compound; case; functional; remark; result
Si₀.₅Ge₀.₅(100) surface with OH bound to the Si atom and H to the Ge atom of each dimer, on alternating sides of the row; "surface O atom (bonded to H, and to Si of the adsorbate; accepting an H bond from O; 1.4 Å above the adsorbate-free surface's top heavy atom) beside reacted Si2H6 (split into SiH3 (on Si) and H4OSi (with OH from the slab, with no bond to the surface)), θ = 0.82 nm⁻²"; HSE06 ΔSCF on r2SCAN+rVV10 geometries; "its lab check passed, but had no case like this; one random arrangement of the alloy; other products may be lower"; O 1s BE (vs. E_vac of the adsorbate-free surface, one-point calibration to experiment) 537.38 eV
hydroxylated monoclinic (-111) HfO₂ with surface densities of 2.3 × 10¹⁴ cm⁻² terminal OH, 2.3 × 10¹⁴ cm⁻² bridging OH and 2.3 × 10¹⁴ cm⁻² H₂O; O atom (bonded to H and C, and to Hf of the surface) of intact adsorbed EtOH, θ = 0.76 nm⁻²; r2SCAN ΔSCF on r2SCAN+rVV10 geometries; its lab check passed, but had no case like this; "O 1s BE (vs. E_vac of the adsorbate-free surface, one-point calibration to experiment) 538.39 eV; O 1s chemical shift referenced to the substrate's own O 1s line 3.65 eV; initial-state contribution to the O 1s core-level shift relative to the substrate peak 2.25 eV; ΔBE_final(O 1s) vs. substrate peak 1.40 eV"
hydroxylated monoclinic ZrO₂(-111) surface (4.5 bridging OH/nm²); "surface O atom (bonded to 3 Zr, and to Ti of the adsorbate; 0.9 Å below the adsorbate-free surface's top heavy atom) beside intact adsorbed Ti(NMe2)4, θ = 0.75 nm⁻²"; r2SCAN ΔSCF on r2SCAN+rVV10 geometries; "its lab check passed, but had no case like this; a bond of the surface opens"; "O 1s BE (vs. E_vac of the adsorbate-free surface, one-point calibration to experiment) 534.17 eV; O 1s chemical shift referenced to the substrate's own O 1s line -0.49 eV; initial-state contribution to the O 1s core-level shift relative to the substrate peak -0.27 eV; ΔBE_final(O 1s) vs. substrate peak -0.22 eV"
hydroxylated anatase TiO₂(001) at a terminal OH coverage of 4.7 nm⁻²; "surface O atom (bonded to 2 Ti, and to Mo of the adsorbate; 1.1 Å below the adsorbate-free surface's top heavy atom) beside the adsorbed product of the step O-H* + MoO2Cl2 → O-MoO2Cl* + HCl, θ = 0.78 nm⁻²"; r2SCAN ΔSCF on r2SCAN+rVV10 geometries; "its lab check passed, but had no case like this; the real surface's full reconstruction is left out; the product may have lower forms"; "O 1s BE (vs. E_vac of the adsorbate-free surface, one-point calibration to experiment) 536.09 eV; O 1s chemical shift referenced to the substrate's own O 1s line 0.44 eV; initial-state contribution to the O 1s core-level shift relative to the substrate peak 0.25 eV; ΔBE_final(O 1s) vs. substrate peak 0.19 eV"
(OH + H)/Ge(100)-(2×1) (one pair per dimer, all OH on one side of the row); "surface O atom (bonded to Ge, and to Ti of the adsorbate; level with the adsorbate-free surface's top heavy atom) beside the adsorbed product of the step O-H* + Ti(NMe2)4 → O-Ti(NMe2)3* + HNMe2, θ = 0.78 nm⁻²"; r2SCAN ΔSCF on r2SCAN+rVV10 geometries; "its lab check passed, but had no case like this; the product may have lower forms"; O 1s BE (vs. E_vac of the adsorbate-free surface, one-point calibration to experiment) 534.77 eV
amorphous InGaZnO₄ surface with OH at an areal density of 6.9 nm⁻²; "surface O atom (bonded to Ga, and to Si of the adsorbate; 0.3 Å below the adsorbate-free surface's top heavy atom; one of 2 alike) beside the adsorbed product of the step O-H* + O-SiH(NMe2)2* → (O)2SiH(NMe2)* + HNMe2 (earlier: SiH(NMe2)3 binds at O-H and loses NMe2 as HNMe2), θ = 0.86 nm⁻²"; PBEsol ΔSCF on r2SCAN+rVV10 geometries; "its lab check passed, but had no case like this; one small patch, and a learned potential made the glass; the surface is metastable, as it has a lower form; the product may have lower forms"; "O 1s BE (vs. E_vac of the adsorbate-free surface, one-point calibration to experiment) 535.60 eV; O 1s chemical shift referenced to the substrate's own O 1s line 0.95 eV"
bare (0001)-oriented β-Si₃N₄ surface; "O atom (bonded to C, and to Si of the surface; one of 2 alike) of intact adsorbed CO2, θ = 0.67 nm⁻²"; r2SCAN ΔSCF on r2SCAN+rVV10 geometries; "its lab check passed, but had no case like this; the surface is metastable, as it has a lower form"; O 1s BE (vs. E_vac of the adsorbate-free surface, one-point calibration to experiment) 539.03 eV
α-cristobalite SiO2(101) with 4.9 single silanols per nm²; "surface O atom (bonded to H and Si, and to La of the adsorbate; level with the adsorbate-free surface's top heavy atom) beside the adsorbed product of the step O-La(C5H5)2* + O3 → O-La(C5H5)(C5H5O3)* (earlier: LaCp3 binds at O-H and loses Cp as CpH), coverage 0.61 per nm²"; HSE06 ΔSCF on r2SCAN+rVV10 geometries; "its lab check passed, but had no case like this; the product may have lower forms"; "O 1s BE (vs. E_vac of the adsorbate-free surface, one-point calibration to experiment) 539.14 eV; O 1s chemical shift referenced to the substrate's own O 1s line 1.19 eV"
TaN(001)/amorphous HfO₂/TaN(001) with an excess of 4.8 O atoms nm⁻²; "O atom (bonded to 1 Ta at 1.99 Å and 2 Hf at 2.11 to 2.34 Å; 2.6 Å from the defect's centre; 1.9 Å into the amorphous HfO2 from the electrode's outer plane) at O on N's site (0.9 Å outside the electrode's outer plane) in a stack"; LAK ΔSCF on r2SCAN geometries; "atoms' shifts narrowly missed their lab check; one small model of the interface; the stack has a lower, rebuilt form; the oxide's binding energies are probably too high"; O 1s CEBE (zero at E_F, scale calibrated to one measured line) 530.15 eV
hydroxylated α-Al₂O₃ (0001) facet with bridge-bonded OH at a surface concentration of 15.3/nm²; "O atom (in C3NiO3; bonded to C; one of 3 alike) of the adsorbed product of the step Ni(CO)4 → Ni(CO)3* + CO, θ = 0.73 nm⁻²"; HSE06 ΔSCF on r2SCAN+rVV10 geometries; "its lab check passed, but had no case like this; the product may have lower forms; less sure, as electrons probably drifted into a level that the hole pulls down"; "O 1s BE (vs. E_vac of the adsorbate-free surface, one-point calibration to experiment) 538.23 eV; O 1s chemical shift referenced to the substrate's own O 1s line 4.08 eV"
clean Ni(111); "O atom (in C6H5CoO; bonded to C, and to Ni of the surface) of the adsorbed product of the step CoCp(CO)2 → Co(C5H5)(CO)* + CO*, θ = 1.20 nm⁻²"; PBEsol ΔSCF on r2SCAN+rVV10 geometries; "its lab check passed, but had no case like this; the product may have lower forms"; binding energy of the O 1s photoemission line (zero at the Fermi level, calibrated using one measured line) 530.96 eV
hydroxylated (111)-oriented slab of bixbyite In₂O₃ with 3.4 bridged OH groups per nm²; "surface O atom (bonded to In, and to Ta of the adsorbate; 0.3 Å above the adsorbate-free surface's top heavy atom) beside the adsorbed product of the step O-H* + Ta(NMe2)5 → O-Ta(NMe2)4* + HNMe2, θ = 0.56 nm⁻²"; r2SCAN ΔSCF on r2SCAN+rVV10 geometries; "its lab check passed, but had no case like this; the product may have lower forms"; "O 1s BE (vs. E_vac of the adsorbate-free surface, one-point calibration to experiment) 534.45 eV; O 1s chemical shift referenced to the substrate's own O 1s line 0.58 eV; initial-state contribution to the O 1s core-level shift relative to the substrate peak 0.40 eV; ΔBE_final(O 1s) vs. substrate peak 0.18 eV"
bare MgO(100); "surface O atom (bonded to 4 Mg, and to Hf of the adsorbate; 0.4 Å above the adsorbate-free surface's top heavy atom) beside intact adsorbed Hf(NEtMe)4, coverage 0.71 per nm²"; HSE06 ΔSCF on r2SCAN+rVV10 geometries; its lab check passed, but had no case like this; "O 1s BE (vs. E_vac of the adsorbate-free surface, one-point calibration to experiment) 533.95 eV; O 1s chemical shift referenced to the substrate's own O 1s line 0.26 eV"
bare InP(110); O atom (bonded to H and O, and to In of the surface) of intact adsorbed H2O2, coverage 0.68 per nm²; HSE06 ΔSCF on r2SCAN+rVV10 geometries; "its lab check passed, but had no case like this; at best metastable, as a reacted form is lower; less sure, as electrons probably drifted into a level that the hole pulls down"; O 1s BE (vs. E_vac of the adsorbate-free surface, one-point calibration to experiment) 538.84 eV
hydroxyl-terminated wurtzite ZnO(0001) with bridging OH at a surface density of 5.6 nm⁻²; "surface O atom (bonded to H and 2 Zn; accepting an H bond from O; 0.2 Å above the adsorbate-free surface's top heavy atom) beside the adsorbed product of the step O-H* + SnMe(NMe2)3 → O-SnMe(NMe2)2* + HNMe2, θ = 0.92 nm⁻²"; PBEsol ΔSCF on r2SCAN+rVV10 geometries; "its lab check passed, but had no case like this; the slab has an unscreened polarization field; the slab's own field lowers the top's lines by roughly 0.2 eV against the substrate's; the product may have lower forms"; "O 1s BE (vs. E_vac of the adsorbate-free surface, one-point calibration to experiment) 534.60 eV; O 1s chemical shift referenced to the substrate's own O 1s line 1.08 eV"
bare Mo(110); "O atom (bonded to S, and to 2 Mo of the surface; one of 2 alike) of intact adsorbed SO2, coverage 0.89 per nm²"; RPBE ΔSCF on r2SCAN+rVV10 geometries; at best metastable, as a reacted form is lower; binding energy of the O 1s photoemission line (zero at the Fermi level, calibrated using one measured line) 530.99 eV